* Ba2CaSe2F2 (P-4m2): SevenNet-0+D3(BJ) (machine-learned potential) minimum optical phonon frequency ω_min at the Γ point (imaginary modes negative) 62.04 cm^-1
* Sc3ZnC (Cmcm): MACE-MPA-0 (machine-learned potential) minimum optical phonon frequency ω_min at the Γ point (imaginary modes negative) 87.04 cm^-1
* RbNCO (R3m): PET-MAD-S 1.6 (machine-learned potential) minimum optical phonon frequency ω_min at the Γ point (imaginary modes negative) 106.1 cm^-1
* LaNa3Se3 (R-3): GGA-PBEsol minimum optical phonon frequency ω_min at the Γ point (imaginary modes negative) 55.24 cm^-1, onset energy of strong light absorption (abs. coeff. 10/μm) 3.104 eV, R(589 nm) 20.01 %, refractive index n (λ = 589 nm) 2.619, extinction coefficient at 589 nm 0.000, refractive index n (λ = 193 nm) 1.532
* BaMgF2 (R-3m): LDA minimum optical phonon frequency ω_min at the Γ point (imaginary modes negative) 78.34 cm^-1
* Y4LaSb5 (I4/m): MACE-MPA-0 (machine-learned potential) minimum optical phonon frequency ω_min at the Γ point (imaginary modes negative) 63.09 cm^-1
* Sr4Co5Pd3Sn2Ge6 (Fmm2): MACE-MPA-0 (machine-learned potential) minimum optical phonon frequency ω_min at the Γ point (imaginary modes negative) 55.83 cm^-1
* SnSSe (P63mc), under biaxial strain of +3% in the (0001) plane, other dimensions fixed: LDA minimum optical phonon frequency ω_min at the Γ point (imaginary modes negative) 23.17 cm^-1